Crystal & Symmetry & System & Functional & Density of states within about 0.2 eV of the Fermi level [states/eV per atom] \\
\hline
rock-salt ZrN & Fm-3m & (110) surface, 11.3 Å film & LDA (VWN) & 0.405 \\
(010)-oriented TaGeSi surface & Fdd2, orthorhombic & 4.4 Å thin film & DFT (LDA) & 0.575 \\
(11-20)-oriented ZrTiGe2 surface & P-6m2, hexagonal & 7.9 Å thin film & DFT-PBEsol & 0.658 \\
Ti2TaWN2 & P4mm, tetragonal & - & DFT-PBE & 0.780 \\